GdTl2 (Cmmm); r²SCAN; G: 28 GPa; modulus of elasticity in tension: 71 GPa
Mo3Re2C (molybdenum rhenium carbide) (#213); r²SCAN; G: 47 GPa; modulus of elasticity in tension: 135 GPa
In2Ga3As3S3 (#25); r²SCAN+rVV10; G: 23 GPa; modulus of elasticity in tension: 58 GPa
SiS2 (P21/c); r²SCAN+rVV10; G: 11 GPa; modulus of elasticity in tension: 28 GPa